Computed values

AlIrMo (Imma, #74)
functional: hybrid DFT (HSE06)
density of states within about 0.2 eV of the Fermi level: 0.570 states/eV per atom